Simulation summary

formula & space group & method & result \\
\hline
ZrCoGe & Pnma & r²SCAN & atomic volume 15.3 Å3/atom \\
ScHf$_3$C$_2$O$_2$ & P3m1 & MACE-MPA-0 (machine-learned potential) & B$_0$ 186 GPa \\
EuAu & Cmcm & PBEsol & atomic volume 25.6 Å3/atom \\
Ir$_7$Ge$_3$Si & P$\bar{6}$m2 & MACE-MPA-0 (machine-learned potential) & formation enthalpy -0.05 eV per atom \\